r2SCAN+rVV10 run on GeSb2Te4 (GST124) in R3m, #160, Y on the Sb site (Y_Sb) (site 1 of 2), on 1 of 8 sublattice sites finished: lattice constant a = 4.226 Å, lattice constant c = 43.18 Å, mean distance from the doped site to its 6 nearest neighbours = 3.061 Å, change in volume per atom = 0.836 %
r2SCAN+D3(BJ) run on W2Mo2S5Se3 in Cm, #8, Sb on the S site (Sb_S) (site 5 of 5), 20% Sb-doped finished: lattice constant a = 26.94 Å, lattice constant b = 3.188 Å, lattice constant c = 5.628 Å, mean distance from the doped site to its 3 nearest neighbours = 2.834 Å, change in volume per atom = 4.535 %
DFT (PBEsol) run on UPS in P4/nmm, #129, As on the S site (As_S), on 1 of 8 sublattice sites finished: lattice constant a = 3.734 Å, lattice constant c = 7.737 Å, mean distance from the doped site to its 5 nearest neighbours = 2.780 Å, change in volume per atom = 0.883 %
r2SCAN meta-GGA run on PtSbAs in P213, #198 finished: lattice constant a = 6.261 Å, density = 10.60 g/cm³, mean distance to the nearest neighbour = 2.573 Å, shortest distance between two atoms = 2.555 Å